Calculations on the (11-2) surface of NiFeTh3N5 (C2/m) with r2SCAN+rVV10 yield a work function φ of 3.13 eV.
With r²SCAN, we obtain for monoclinic Ni4Pt5(11-3) surface (C2/m) a work function φ of 5.17 eV.
With r²SCAN, we obtain for tetragonal MnRhPdGa(112) surface (I-4m2) a work function φ of 4.72 eV.
Calculations on tetragonal HfFeCo2(102) surface (P4/mmm) with r²SCAN yield a work function φ of 4.41 eV.
Calculations on the (011) surface of MgOsB2 (Pnma) with r²SCAN yield a work function φ of 3.42 eV.
Calculations on trigonal Ta2WC3(10-13) surface (P-3m1) with r²SCAN yield a work function φ of 3.79 eV.
With r²SCAN, we obtain for orthorhombic CaCu4Al(201) surface (Cmmm) a work function φ of 3.75 eV.
Calculations on tetragonal RuAuAl2(102) surface (P4/mmm) with r²SCAN yield a work function φ of 4.85 eV.